formula; symmetry; system; functional; result
NaBaHgBi; F-43m; (110) surface, film thickness 5.7 Å; DFT (PBEsol); calculated band gap E_g 0.64 eV
Hf5IrGa2; Fmmm; Sc_Hf (6-fold site), 1 in every 20 substituted; MS-B86bl; mean density of states in a window of roughly ±0.4 eV centred on E_F 0.989 states/eV per atom
CuGaAl; P4/nmm; -; r2SCAN meta-GGA; "lattice constant a 4.075 angstrom; c-axis length 5.678 angstrom"
In2AlPSbAs; Pm; -; r2SCAN meta-GGA; formation energy per atom -0.36 eV per atom